First-principles data

the gas-phase dissociative electron attachment e⁻ + SO2(OH) → SO2⁻ + OH; CCSD(T)//ωB97X-D3(BJ) (remark: not checked against measurements); thermochemical onset at 0 K: -0.03 eV
gas-phase dissociative electron attachment e⁻ + SeMeBr → SeBr⁻ + CH3; PBE0-D3(BJ)//ωB97X-D3(BJ) (remark: not checked against measurements); thermochemical onset at 0 K: 0.17 eV
gas-phase ion-pair formation e⁻ + ScMe2(OH) → ScMe(OH)⁺ + CH3⁻ + e⁻; r2SCAN-D4//ωB97X-D3(BJ) (remark: not checked against measurements); thermochemical onset at 0 K: 8.76 eV
the gas-phase dissociative ionization e⁻ + TeHMe → TeH⁺ + CH3 + 2 e⁻; PBE0-D3(BJ)//ωB97X-D3(BJ) (remark: not checked against measurements); thermochemical onset at 0 K: 11.26 eV
gas-phase ion-pair formation e⁻ + Ti(iPr)(OMe)3 → Ti(OMe)3⁺ + iPr⁻ + e⁻; PBE0-D3(BJ)//ωB97X-D3(BJ) (remark: not checked against measurements); thermochemical onset at 0 K: 9.04 eV
the gas-phase dissociative electron attachment e⁻ + n-C4F9 → CF3CF2CF2CF + F⁻, parent molecule: nonafluorobutyl radical; B2GP-PLYP-D3(BJ)//ωB97X-D3(BJ) (remark: not checked against measurements); thermochemical onset at 0 K: 1.43 eV
gas-phase dissociative ionization e⁻ + HfCp2Br2 → HfCp2Br + Br⁺ + 2 e⁻; PBE0-D3(BJ)//ωB97X-D3(BJ) (remark: not checked against measurements); thermochemical onset at 0 K: 15.68 eV
dissociative electron attachment to gas-phase TaO2(OH) forming OH⁻ and TaO2; B2GP-PLYP-D3(BJ)//ωB97X-D3(BJ) (remark: not checked against measurements); thermochemical onset at 0 K: 3.17 eV
gas-phase dissociative electron attachment e⁻ + IrMe(CO)3 → Ir(CO)3 + CH3⁻; ωB97M-V//ωB97X-D3(BJ) (remark: not checked against measurements); thermochemical onset at 0 K: 2.81 eV
gas-phase dissociative electron attachment e⁻ + GaMe3(CO) → GaMe2(CO) + CH3⁻; CCSD(T)//ωB97X-D3(BJ) (remark: not checked against measurements); thermochemical onset at 0 K: 3.04 eV
the gas-phase dissociative ionization e⁻ + c-C4H2F6 → C4HF6 (SMILES FC1(F)[CH]C(F)(F)C1(F)F) + H⁺ + 2 e⁻, parent molecule: 1,1,2,2,3,3-hexafluorocyclobutane; r2SCAN-D4//ωB97X-D3(BJ); thermochemical onset at 0 K: 17.79 eV
gas-phase dissociative electron attachment e⁻ + ZnMe(GeH3) → ZnMe⁻ + GeH3; B2GP-PLYP-D3(BJ)//ωB97X-D3(BJ) (remark: not checked against measurements); thermochemical onset at 0 K: 2.15 eV
dissociative electron capture by gaseous SiHClI to give SiClI⁻ and atomic hydrogen; B2GP-PLYP-D3(BJ)//ωB97X-D3(BJ) (remark: not checked against measurements); thermochemical onset at 0 K: 0.55 eV
dissociative electron capture by gaseous C3F6 to give CF3CFCF + F⁻, parent molecule: hexafluoropropene; r2SCAN-D4//ωB97X-D3(BJ) (remark: not checked against measurements); thermochemical onset at 0 K: 2.01 eV
dissociative electron attachment to gas-phase Zr(SH)3 forming SH⁻ and Zr(SH)2; B2GP-PLYP-D3(BJ)//ωB97X-D3(BJ) (remark: not checked against measurements; a ground state's spin is unsure); thermochemical onset at 0 K: 1.87 eV
e + FeCl(CO) → Cl + Fe(CO)+ + 2e (dissociative ionization, gas phase); PBE0-D3(BJ)//ωB97X-D3(BJ) (remark: not checked against measurements); thermochemical onset at 0 K: 11.53 eV
gas-phase ion-pair formation e⁻ + RuMeF3 → RuMeF2⁺ + F⁻ + e⁻; CCSD(T)//ωB97X-D3(BJ) (remark: not checked against measurements; a ground state's spin is unsure); thermochemical onset at 0 K: 9.50 eV
gas-phase NH2⁺ formation via e⁻ + InCl2(NH2) → InCl2 + NH2⁺ + 2e⁻; PBE0-D3(BJ)//ωB97X-D3(BJ) (remark: not checked against measurements); thermochemical onset at 0 K: 13.88 eV
gas-phase DEA channel SnH3(CF3) + e⁻ → SnH3⁻ + CF3; r2SCAN-D4//ωB97X-D3(BJ) (remark: not checked against measurements); thermochemical onset at 0 K: 0.75 eV
ion-pair production in the gas phase (e + Mo(O)HCl → Mo(O)H⁺ + Cl⁻ + e); ωB97M-V//ωB97X-D3(BJ) (remark: not checked against measurements); thermochemical onset at 0 K: 8.95 eV
dissociative electron capture by gaseous GeCl(NH2)3 to give Ge(NH2)3⁻ and atomic chlorine; B2GP-PLYP-D3(BJ)//ωB97X-D3(BJ) (remark: not checked against measurements); thermochemical onset at 0 K: 2.77 eV
the gas-phase dissociative ionization e⁻ + RhH(PF3)4 → RhH(PF3)3⁺ + PF3 + 2 e⁻; r2SCAN-D4//ωB97X-D3(BJ) (remark: not checked against measurements); thermochemical onset at 0 K: 9.84 eV
Te–F bond scission on electron attachment to gas-phase TeF giving Te⁻ and neutral F; r2SCAN-D4//ωB97X-D3(BJ) (remark: not checked against measurements); thermochemical onset at 0 K: 1.59 eV
gas-phase OH⁺ formation via e⁻ + Mo(OH)3 → Mo(OH)2 + OH⁺ + 2e⁻; ωB97M-V//ωB97X-D3(BJ) (remark: not checked against measurements); thermochemical onset at 0 K: 17.42 eV
gas-phase dissociative electron attachment e⁻ + SiI(OMe)2 → SiI(OMe)⁻ + OCH3; B2GP-PLYP-D3(BJ)//ωB97X-D3(BJ) (remark: not checked against measurements); thermochemical onset at 0 K: 2.20 eV
gas-phase ion-pair formation e⁻ + GeH(vinyl) → GeH⁺ + C2H3⁻ + e⁻; r2SCAN-D4//ωB97X-D3(BJ) (remark: not checked against measurements); thermochemical onset at 0 K: 10.51 eV
dissociative electron capture by gaseous CClBrI to give CClBr⁻ and atomic iodine; ωB97M-V//ωB97X-D3(BJ) (remark: not checked against measurements); thermochemical onset at 0 K: -0.14 eV
gas-phase dissociative ionization e⁻ + SnMe(NH2)2 → Sn(NH2)2 + CH3⁺ + 2 e⁻; CCSD(T)//ωB97X-D3(BJ) (remark: not checked against measurements); thermochemical onset at 0 K: 10.62 eV
dissociative ionization of gaseous VOBr3 into VBr3 + O⁺ + 2 e⁻ by electron impact; B2GP-PLYP-D3(BJ)//ωB97X-D3(BJ) (remark: not checked against measurements; the double hybrid and the other functionals disagree; an electronic state is unsure); thermochemical onset at 0 K: 20.46 eV
the gas-phase dissociative electron attachment e⁻ + Si(NMe2) → Si⁻ + NMe2; CCSD(T)//ωB97X-D3(BJ) (remark: not checked against measurements); thermochemical onset at 0 K: 2.54 eV
the gas-phase ion-pair formation e⁻ + SiH2(NHtBu)2 → SiH(NHtBu)2⁺ + H⁻ + e⁻; r2SCAN-D4//ωB97X-D3(BJ) (remark: not checked against measurements); thermochemical onset at 0 K: 8.36 eV
the gas-phase dissociative electron attachment e⁻ + SiH3CH2SiH2Me → SiH3CH2SiH2⁻ + CH3, parent molecule: 1,3-disilabutane; PBE0-D3(BJ)//ωB97X-D3(BJ) (remark: not checked against measurements); thermochemical onset at 0 K: 2.31 eV